Q: What does r²SCAN give for orthorhombic Co2Ni5Pt (Immm)?
A: The DOS at E_F with SOC is 1.01 per eV per atom and the E_coh (SOC) is 4.62 eV per atom.

Q: What does r²SCAN give for triclinic Rb2W2O3(O2)4·3H2O (P-1)?
A: The n(H 1s) per atom summed over filled states is 0.3 and the mean energy of the filled hydrogen 1s states measured from the valence band edge is -7.63 eV.